DFT results

Task: estimate the DFT-r2SCAN result for HfZrIr2Co2In2 in P-4m2 (-2.4% isotropic strain within the (001) plane).
Answer: N(E) within ~0.2 eV of EF 0.313 states/eV per atom, spin polarisation in the vicinity of the Fermi level 78.19 %, max. atomic spin moment ms 1.368 μB, M_orb for the most magnetic atomic species 0.031 μB and mean biaxial stress (tension positive) -5.171 GPa